[LDA] P21/c Hf0.5Zr0.5O2 with 3.12% of the cations replaced by Ba, charge-balanced by O vacancies at 1.56% site concentration, clamped to the polar phase's (001) plane at -3% biaxial strain, in its own lowest orientation, one quasi-random Zr16Hf15BaO63 cell (remark: not checked against measurements): average clamped static dielectric constant = 17.7, ε_⊥ at constant strain (long axis ∥ film normal, twofold axis in the film plane) = 15.6, ⟨ε_∞⟩ = 5.20, smallest principal component of the clamped static dielectric tensor = 15.2, intermediate principal component of the static permittivity tensor (clamped) = 18.6, largest principal static dielectric constant at fixed strain = 19.4
[PBE0-D3(BJ)//ωB97X-D3(BJ)] the gas-phase dissociative electron attachment e⁻ + SnH3(NHtBu) → SnH2(NHtBu)⁻ + H (remark: not checked against measurements): E_th (thermochemical, 0 K) = 1.14 eV
[r2SCAN-D4/SMD//B3LYP-D4] the aqueous cleavage of the Si-Cl bond of Si(OSiH3)3-Cl (a cluster model of SiO2 with leftover Cl) by F⁻, 3 further explicit waters, etchant at 1 mol/L, associative path (remark: this method missed its lab check; in ωB97M-V/SMD it lies below a neighboring minimum, so is no barrier from that side): ΔG_TS1 relative to the sum of the isolated reactants (Si–F bond making, T = 25 °C) = 35.7 kJ mol⁻¹
[transition-state theory on rev-vdW-DF2//r2SCAN+rVV10] clean Co(0001) surface, MoCl5 adsorbed on a full inhibitor layer of 3-hexyne (bound by hexyne → C6H9* + ½ H2; 3.4 per nm²), 1.47 nm² cell, gas at 10 Pa (remark: not checked against measurements; each molecule is taken to wait as the bound ion; the adsorbed precursor is ionized, so this holds only at about one per cell; with estimated vibrations): log10 θ_eq of the intact molecule at 400 °C, neglecting reactions = -3.6
[PBEsol ΔSCF on r2SCAN+rVV10 geometries] bare, unpassivated (100) TiN, C atom (bonded to H, 2 C and Co; one of 2 alike) of intact adsorbed CoCp(CO)2, coverage 0.86 per nm² (remark: not checked against measurements; partly dissociated, with a bond stretched by over 18%): core-level C 1s binding-energy shift (relative to C bonded to H, 2 C and Co in gaseous CoCp(CO)2, after adding the adsorbate-free surface's work function) = -3.65 eV
[HSE06] Heusler AlCu2Hf (remark: not checked against measurements): ρ₀λ product (constant mean free path approximation) = 11.9 ×10⁻¹⁶ Ω m²
[PBE0-D3(BJ)//ωB97X-D3(BJ)] gas-phase dissociative electron attachment e⁻ + AlMe3(OH2) → AlMe2(OH2)⁻ (as loosely held pieces) + CH3 (remark: not checked against measurements): E_th (thermochemical, 0 K) = 2.76 eV
[LAK on r2SCAN geometries] amorphous form of Ga2O3, Ga atom (bonded to 5 O at 1.90 to 1.98 Å), defect-free, quenched sample 4 (remark: such values missed their lab check; a learned potential made the glass): gallium-71 quadrupolar coupling C_Q = 31.1 MHz
[ωB97M-V//ωB97X-D3(BJ)] gas-phase dissociation Cu(nacnac)(NH3)⁻ (in loosely held pieces) → Cu(NH3)⁻ + nacnac, nacnac: N,N'-dimethyl-2,4-pentanediiminato (remark: not checked against measurements; the ion is at best metastable; a dipole-bound anion wouldn't show in this basis): 0 K dissociation energy = 2.83 eV
[r²SCAN] TiSi2 [Fddd], Ga on Si's site, with a the shortest axis and c the longest: Ω_rel (supercell size: 192 sites) = 3.7 Å³, minimum interatomic distance between the defect atom and Si = 2.56 Å, Bader charge of the Ga defect atom = -0.29 e
[RPBE//rev-vdW-DF2] the reaction C2H2* → CHC* + H* on Si-terminated Mo3Si(110) (remark: not checked against measurements): reaction energy for separately adsorbed reactants and products = 0.75 eV
[r²SCAN] zinc monoxide (ZnO) [No. 186], wurtzite structure, in shear on (11-22) along [11-2-3], other stresses relaxed (remark: on a k-mesh that may miss the band edges): calculated band gap at 0% shear strain = 1.23 eV, calculated band gap at 1.4% shear strain = 1.23 eV, calculated band gap at 3.5% shear strain = 1.23 eV, calculated band gap at 7% shear strain = 1.24 eV, calculated band gap at 10.5% shear strain = 1.24 eV, calculated band gap at 14% shear strain = 1.25 eV
[optB88-vdW//rev-vdW-DF2] the reaction H2* + Cl* → HCl* + H* on Ir(111) precovered with 5.8 I per nm², 1.03 nm² cell (remark: the same calculation in rev-vdW-DF2 missed its lab check on clean surfaces' barriers; an adsorbed state may be short-lived; only a state on top of the layer, and a chemisorbed one may have been missed): activation barrier from reactants adsorbed at infinite separation = 0.68 eV
[r2SCAN-D4//ωB97X-D3(BJ)] gas-phase dissociative ionization e⁻ + GaMe(nBu) → GaMe + nBu⁺ (rearranged) + 2 e⁻ (remark: not checked against measurements): E_th (thermochemical, 0 K) = 8.35 eV
[ωB97M-V//r2SCAN+rVV10] otherwise uncovered (10-10) surface of GaN, reaction Ga(CH3)2* + H* → GaCH3* + CH4(g) (elimination from an adsorbed fragment; the group's CH3 leaves with the other site's H) at two bonded surface atoms (Ga-H and N-Ga(CH3)2), 1.32 nm² cell (remark: not checked against measurements): activation barrier = 2.67 eV, reverse barrier from the adsorbed products = 1.97 eV
[LAK ΔSCF on r2SCAN geometries] amorphous InGaZnO4 of low density (5.53 g/cm³), In atom (with a share of the trapped electrons; neighbours O at 2.15, 2.16, 2.21 and 2.23 Å; nearest metal In at 2.89 Å; 2.04 Å from the defect) at an O vacancy (charge 0; the missing O was bonded to 2 In and 1 Ga; nearest metals In at 1.9 Å, In at 2.0 Å, Ga at 2.9 Å, Zn at 3.9 Å and Zn at 4.0 Å) (remark: not checked against measurements; a learned potential made the glass): ΔBE(In 3d) relative to the In mean in the defect-free film = -0.32 eV
[PBEsol on HSE06 geometries] alpha-Al2O3 [R-3c], Mg on Al's site, charge +1, spin 1, about C1 symmetry, nucleus: Mg with 6 O at 1.94 to 2.36 Å, part of the defect, 2.36 Å from the atom with the most spin: e²qQ/h for ²⁵Mg = 9.68 MHz, local spin population from Voronoi analysis = 0.006 electrons
[r2SCAN+rVV10] zb-AlN:Zn,Ta with Zn on 25% and Ta on 12.5% of cation sites, stress-free, one quasi-random Al30Zn12Ta6N48 cell: effective number of nearest neighbors of N = 3.8, d_mean(N), bond length = 1.923 Å
[DD-RSH-CAM] 2H-tungsten(IV) sulfide [No. 194], Ge substitutional on S: acceptor ionization energy (0/-) = 0.26 eV, (0/-) defect level below the bottom of the conduction band = 1.36 eV, (-/2-) defect level above the top of the valence band = 1.02 eV, (-/2-) defect level below the bottom of the conduction band = 0.59 eV
[HSE06-D3(BJ)//r2SCAN+rVV10 with a ωB97M-V cluster correction] dimer-reconstructed Si(100)-(2×1) surface with each dimer atom capped by one F, etch step (*Ge)SiF3 + HF(g) → *GeH + SiF4(g) (HF breaking the last Si-Ge back bond; once the site has reacted with 2 F2; Ge in place of two of the site's Si neighbours), 1.18 nm² cell (remark: not checked against measurements; other bonds change too): energy change of reaction, separated reactants to products after desorption = -1.21 eV, reaction energy before product desorption, relative to the separated reactants = -1.60 eV, energy change on desorption of the gaseous product = 0.39 eV
[scalar-relativistic r2SCAN] O + Ni system (two neutral atoms in free space), lowest electronic state found, spin-unrestricted: 2M_S at R = 0.125 Å = 0.00, 2M_S at R = 0.15 Å = 0.00, 2M_S at R = 0.2 Å = 0.00, 2M_S at R = 0.25 Å = 0.00, 2M_S at R = 0.3 Å = 0.00, 2M_S at R = 0.35 Å = 0.00
[PBEsol on rescaled r2SCAN geometries] aluminium (Al) [No. 225], interstitial hydrogen paired with off-centre substitutional sulfur on the aluminum site, 108-site supercell, 2.52 Å apart, sharing no host neighbours, H beside 3 Al, S beside 3 Al (remark: not checked against measurements; takes r2SCAN's k-mesh correction, which is too large for this functional; may include binding to the vacancy beside S): binding energy E_b (positive values indicate an attractive interaction) = 0.292 eV
[DD-PBE0] F dopant at the O site of amorphous In-Zn-O with cation ratio In:Zn = 2:1, mean over sites (remark: a learned potential made the glass; not checked against measurements; only 8 of 16 sites gave a value; some sites trap no further electrons; some of its traps are shallow in r2SCAN, and may ionise in a larger cell): (+/-) defect level below the bottom of the conduction band = -0.82 eV
[PBEsol on HSE06 geometries] SiO2/4H-SiC(11-20), model's 14 Si atoms bonded to three C and one O in the 4H-SiC in a stack (remark: atoms' shifts narrowly missed their lab check; one small model of the interface; the frozen core made Si's shifts 12% too large in test molecules): mean initial-state Si 2p binding-energy shift (relative to the mean line inside the 4H-SiC) = 0.14 eV, lowest initial-state Si 2p binding-energy shift (relative to the mean line inside the 4H-SiC) = -0.13 eV, highest initial-state Si 2p binding-energy shift (relative to the mean line inside the 4H-SiC) = 0.41 eV